crystal  symmetry  functional  remark  total magnetic moment per atom [μ_B/atom]
Dy4AsS3  #221  DFT-r2SCAN  4f moments left out  0.00
ZrTaO4  #12  DFT-HSE06  -  0.00
barium nitridoborate  #19  DFT-r2SCAN  -  0.00
MgIn2Te4  I-4  DFT-r2SCAN  -  0.00